Simulation summary

compound & symmetry & functional & magnetic moment [μB/atom] \\
\hline
YCo2SnC & Cmcm, #63 & r2SCAN & 0.0 \\
K2TiO3 & Cmcm, #63 & r2SCAN & 0.0 \\
SrAu & Pm-3m, #221 & PBEsol & 0.0 \\
TlInS2 & Fd-3m & r2SCAN+rVV10 & 0.0 \\